DFT results

Q: What does vdW-DF3-opt2 give for Ga₅BN₆ in P6̄2m, No. 189 (remark: doubtful: the cell and its end members may not have kept one structure)?
A: The energy of mixing ΔE_mix (reference states: BN and GaN, both in space group P6̄m2) is 116.5 meV atom⁻¹.

Task: estimate the r2SCAN meta-GGA result for CuAgCs₂O₄ in Amm2, No. 38.
Answer: cell length a 5.722 angstrom, lattice parameter b 5.232 angstrom and cell parameter along the c axis 12.39 angstrom